DFT results

Compound, Space group, System, Theory, Result
trigonal La₂O₉Tc₃, "P-3c1, trigonal", element: Tc, PBEsol+U+V, average linear-response Hubbard U 4.95 eV; mean extended Hubbard parameter V for metal–ligand pairs (linear response) 1.15 eV; d-orbital contribution to the valence band maximum from PBEsol+U+V 35 %
rhombohedral Al₆Ge, "R-3, rhombohedral", -, r2SCAN, density 3.43 g cm⁻³; energy above the convex hull of competing phases 91 meV per atom; atomization energy per atom 3.54 eV atom⁻¹; N(EF) 0.37 per eV per atom